A surface Ta atom (bonded to 5 N, and to O of the adsorbate; 0.6 Å below the adsorbate-free surface's top heavy atom) beside reacted CO (turned into CNO (with N from the slab, on Ta)) on TaN(100) (cubic, clean, distorted) (adsorbed at an areal density of 0.65/nm²) was studied in r²SCAN+rVV10 (remark: the thin slab distorts; the surface is metastable, as it has a lower form; includes a rearrangement of the slab; other products may be lower), where its shortest bond length Ta-N equals 2.20 Å, its longest bond length Ta-N equals 2.36 Å and its bond length Ta-O (to the adsorbate) equals 2.33 Å.